DFT results

Compound & Case & Theory & Remark & Stable charge state q for all Fermi levels in the 4H-SiC gap [e] \\
\hline
interstitial C at the interfaces of SiO$_2$ with both polar surfaces of 4H-SiC & interface 2 between 4H-SiC (C face, (000$\bar{1}$)) and amorphous SiO$_2$, 0.9 Å into the SiO$_2$, bonded to 2 O + 1 Si at charge +1, to 2 O + 2 Si at charge -2 & DFT (r2SCAN) & one site in one model; shallow levels aren't counted; includes a wider rearrangement of the stack & 0.00 \\